SrCuBi (P4/nmm) / PET-OMat-S (machine-learned potential) / formation energy: -0.45 eV atom⁻¹